Calculated properties

## LiBiW2O8 (I-4)
WC results
formation energy: -2.07 eV per atom

## Rb₂ThCl₄IBr (Cm)
HSE06 results
formation energy: -2.14 eV per atom